{"compound": "Nd replacing Al at the 180° (10-10) DW in wurtzite-phase AlN", "system": "the zigzag inversion boundary IDB*, charge 0, one defect per 93 Å² of wall", "method": "HSE06 on r2SCAN+rVV10 geometries", "remark": "not checked against measurements", "energy of attraction between the defect and the domain wall (negative if they repel) [eV]": 0.041, "defect energy offset between the two domains, magnitude [eV]": 0.000}